{"formula": "monoclinic ZrO₂", "sg": "P2₁/c", "case": "substitutional Tc on the Zr site, charge -1, spin 1, about C1 symmetry, nucleus: Zr with 7 O at 2.06 to 2.28 Å, 3.34 Å from the atom with the most spin", "xc": "DD-PBE0 on HSE06 geometries", "remark": "hardly checked against measurements for such a metal; the isotropic part lacks core polarization", "⁹¹Zr anisotropic hyperfine coupling constant b (A∥ = a + 2b) [MHz]": -0.47}
{"formula": "HfZrO4", "sg": "Pc", "case": "N on O's site next to Y on Hf's site, polar orthorhombic phase, Hf and Zr in alternate (001) planes, charge +3, spin 1/2, on the O site with 2 Hf and 1 Zr at a mean 2.11 Å, about C1 symmetry, nucleus: Zr with 6 O at 1.99 to 2.24 Å and 1 N at 2.26 Å, 2.26 Å from the atom with the most spin", "xc": "PBEsol on HSE06 geometries", "remark": "the isotropic part lacks core polarization", "⁹¹Zr anisotropic hyperfine coupling constant b (A∥ = a + 2b) [MHz]": -5.80}